First-principles data

With r²SCAN, we obtain for scandium bismuth sulfide (Sc4BiS3) (I4/mmm, no. 139) (+2% uniaxial strain along [110]) an electronic density of states near the Fermi level (within about 0.2 eV) of 0.480 states/eV per atom, an elastic strain energy of 2.440 meV atom⁻¹ and a uniaxial normal stress (compression negative) of 1.994 GPa.

Calculations on the V-W-Fe-Co compound V2WFe3Co6 (R3m, no. 160) with GGA-PBE yield a formation energy of -0.09 eV/atom.

With PET-OMAD-S (machine-learned potential), we obtain for LaTaO4 (Pbca) (-2.4% biaxial strain in the (001) plane) (remark: doubtful) an elastic strain energy of 16.71 meV atom⁻¹ and an average in-plane stress (tensile positive) of -5.298 GPa.

Calculations on LaFCl2 (R3m, no. 160) (+1.5% uniaxial strain along [1-100]) with HSE06+D3 (remark: doubtful: two programs disagree under rev-vdW-DF2) yield a calculated energy gap of 5.97 eV.